Computed values

[r²SCAN+rVV10] CF4 adsorbed on bare Ru(0001), coverage 0.99 per nm², intact: minimum nonbonded F(ads)···Ru(surf) distance = 3.25 Å, largest adsorption-induced change in C-F bond length = -0.003 Å